Simulation summary

With HSE06 on r2SCAN geometries, we obtain for an O atom (bonded to 3 In; 1.70 Å from the defect) at interstitial H (charge +1; as a hydroxyl; nearest metals Ga at 2.3 Å, In at 2.5 Å, In at 2.8 Å, In at 3.1 Å and Zn at 3.2 Å) in amorphous InGaZnO4 (cooled at 3 K/ps) (remark: such values missed their lab check; a learned potential made the glass) a ¹⁷O quadrupole coupling constant (C_Q) of -4.40 MHz.